amorphous In-Ga-Zn oxide (In:Ga:Zn = 4:2:3), O atom (of those within 4 Å) whose 1s level changes most at an O vacancy (charge +2)
functional: HSE06 on r2SCAN geometries
remark: such values missed their lab check; a learned potential made the glass; some sites aren't minima in HSE06; some sites include a lasting rearrangement of the glass
site-averaged magnitude of C_Q for ¹⁷O (21 sites): 3.55 MHz
unsigned ¹⁷O QCC (C_Q), min. over 21 sites: 1.43 MHz
highest absolute value of C_Q(¹⁷O) across 21 sites: 6.10 MHz
spread (1 s.d.) in the absolute value of the nuclear quadrupole coupling constant C_Q of ¹⁷O among 21 sites: 1.44 MHz
size of the quadrupole coupling C_Q of ¹⁷O (mean over the 3 sites where it's bonded to 2 In, 1 Ga and 1 Zn): 1.96 MHz
unsigned ¹⁷O QCC (C_Q), avg. of the 3 O(3 In, 1 Zn) sites: 3.47 MHz

gaseous As2, name: diarsenic
functional: binary-encounter-Bethe (BEB) theory on Hartree-Fock orbitals with an ωB97M-V threshold
remark: not checked against measurements
⟨σ_ion v⟩ for Maxwellian electrons at kT_e = 2 eV: 6.6e-16 m³/s
⟨σ_ion v⟩ for Maxwellian electrons at kT_e = 3 eV: 4.3e-15 m³/s
⟨σ_ion v⟩ for Maxwellian electrons at kT_e = 5 eV: 2.2e-14 m³/s
⟨σ_ion v⟩ for Maxwellian electrons at kT_e = 10 eV: 8.6e-14 m³/s

amorphous HfO2 with 6.7 OH per nm², carrying the product of O-H* + RuO4 → O-RuO3(OH)*, H2 adsorbed, surface cell area 1.19 nm², p = 10 Pa
functional: transition-state theory on HSE06-D3(BJ)//r2SCAN+rVV10
remark: not checked against measurements; one patch of a glass that a learned potential made
log10 θeq of the intact molecule at 250 °C, neglecting reactions: -6.9

adsorbed CH3CH(CH3)NCHCNCH(CH3)CH3 on Co/Si-terminated CoSi(100)
functional: optB88-vdW//rev-vdW-DF2
remark: the same calculation in rev-vdW-DF2 missed its lab check
ΔEf (vs. CH4(g), NH3(g), H2(g)): 5.43 eV

IrAl [Pm-3m], interstitial P diffusion, highest-lying saddle configuration for diffusion in 3D, phosphorus neighboured by 3 Al and 2 Ir, host aluminum dislodged from lattice sites
functional: DFT-r2SCAN
remark: the real crystal is probably full of vacancies, unlike this ideal one; rough, from a coarse k-mesh
defect relaxation volume: 26.0 Å3

magnesium oxide (MgO), C_O defect, q = -2, without phonon-carrier scattering
functional: PBEsol (partly with r2SCAN force constants) + T-matrix and Boltzmann transport
remark: the same calculation in r2SCAN missed its lab check on dopants that give free carriers; the defect's scattering is probably a little low
critical defect density nc for a 10% loss of lattice thermal conductivity (LTC) at 300 K: 5.2e+19 cm^-3

gaseous Bi(NH2)3, name: triamidobismuth
functional: binary-encounter-Bethe (BEB) theory on Hartree-Fock orbitals with an ωB97M-V threshold
remark: not checked against measurements
peak electron-impact TICS: 12.2 Å²
peak position of the electron-impact ionization cross section: 72 eV

alpha-quartz SiO2 [P3221], Sc on Si's site, charge +1, spin 1, about C1 symmetry, nucleus: Sc with 5 O at 1.85 to 2.32 Å, part of the defect, 3.27 Å from the atom with the most spin
functional: DD-PBE0 on HSE06 geometries
remark: transition-metal guests' couplings missed their lab check; a lower, rearranged state exists
⁴⁵Sc isotropic hfc constant: -9.29 MHz
axial anisotropic part b of the scandium-45 hyperfine tensor (A∥ = a + 2b): -0.28 MHz

α-alumina [R-3c], Li_i defect
functional: DD-RSH-CAM + a hydrogenic model with r2SCAN's band mass
remark: a lower state may be missing; the host's gap may be too wide; this method missed its lab check
transition level ε(+1/0) measured from the VBM: 9.93 eV
transition level ε(+1/0) measured down from the CBM: 0.05 eV

Al(CH3)I2* → AlI2* + CH3* on Al-terminated θ-CuAl2(001)
functional: optB88-vdW//rev-vdW-DF2
remark: this method puts whole depositions too far uphill
energy of reaction with all species adsorbed separately: 0.08 eV

the reaction AlCl3I* → AlCl2I* + Cl* on Al-terminated γ-TiAl(110)
functional: optB88-vdW//rev-vdW-DF2
remark: this method puts whole depositions too far uphill
energy of reaction with all species adsorbed separately: -0.39 eV

aqueous [Ni(H3SiO4)2(H2O)4] complex, octahedral, triplet, ligand bound by 1 O and 1 OH, protonated at O ×5 and coordinated O; ligand, in any protonation state: silicate
functional: B3LYP-D4/C-PCM with no outer waters
maximum harmonic vibrational wavenumber: 3824 cm-1